Simulation summary

RhW(001) surface in Pmma / DFT-r2SCAN / ΔE_ads(H2O) at the r²SCAN level -0.46 eV / ΔE_ads(NH3) at the r²SCAN level -0.83 eV / H2O adsorption energy minus NH3 adsorption energy with the r2SCAN meta-GGA functional 0.37 eV
W4Ta in I4/m / DFT-r2SCAN / ΔE_ads(H2O) at the r²SCAN level -0.89 eV / ΔE_ads(NH3) at the r²SCAN level -1.25 eV / H2O adsorption energy minus NH3 adsorption energy with the r2SCAN meta-GGA functional 0.364 eV
Sn2CuPr(131) surface in Cmcm / DFT-r2SCAN / ΔE_ads(H2O) at the r²SCAN level -0.81 eV / ΔE_ads(NH3) at the r²SCAN level -0.95 eV / H2O adsorption energy minus NH3 adsorption energy with the r2SCAN meta-GGA functional 0.14 eV
LTT NiLa2O4(100) surface / DFT-r2SCAN / ΔE_ads(H2O) at the r²SCAN level -0.86 eV / ΔE_ads(NH3) at the r²SCAN level -0.75 eV / H2O adsorption energy minus NH3 adsorption energy with the r2SCAN meta-GGA functional -0.118 eV
Ca3TeO6(01-12) surface in R-3 / DFT-r2SCAN / ΔE_ads(H2O) at the r²SCAN level -1.72 eV
W8Ti in I4/mmm / DFT-r2SCAN / ΔE_ads(H2O) at the r²SCAN level -0.70 eV / ΔE_ads(NH3) at the r²SCAN level -1.04 eV / H2O adsorption energy minus NH3 adsorption energy with the r2SCAN meta-GGA functional 0.34 eV
SnAg2Ba2 in C2/c / DFT-r2SCAN / ΔE_ads(H2O) at the r²SCAN level -0.74 eV / ΔE_ads(NH3) at the r²SCAN level -0.63 eV / H2O adsorption energy minus NH3 adsorption energy with the r2SCAN meta-GGA functional -0.11 eV
NbMo in Pm-3m, (110) surface / DFT-r2SCAN / ΔE_ads(H2O) at the r²SCAN level -0.60 eV / ΔE_ads(NH3) at the r²SCAN level -0.88 eV / H2O adsorption energy minus NH3 adsorption energy with the r2SCAN meta-GGA functional 0.279 eV
Sn2Ag7Li3 in Fmmm / DFT-r2SCAN / ΔE_ads(H2O) at the r²SCAN level -0.67 eV / ΔE_ads(NH3) at the r²SCAN level -0.79 eV / H2O adsorption energy minus NH3 adsorption energy with the r2SCAN meta-GGA functional 0.115 eV
MoAlGe in P3212, (2-1-11) surface / DFT-r2SCAN / ΔE_ads(H2O) at the r²SCAN level -0.63 eV / ΔE_ads(NH3) at the r²SCAN level -1.05 eV / H2O adsorption energy minus NH3 adsorption energy with the r2SCAN meta-GGA functional 0.416 eV
W2C in Pbcn, (111) surface / DFT-r2SCAN / ΔE_ads(H2O) at the r²SCAN level -1.27 eV / ΔE_ads(NH3) at the r²SCAN level -1.60 eV / H2O adsorption energy minus NH3 adsorption energy with the r2SCAN meta-GGA functional 0.333 eV
NiCoHo(011) surface in Imma / DFT-r2SCAN / ΔE_ads(H2O) at the r²SCAN level -0.94 eV / ΔE_ads(NH3) at the r²SCAN level -1.02 eV / H2O adsorption energy minus NH3 adsorption energy with the r2SCAN meta-GGA functional 0.076 eV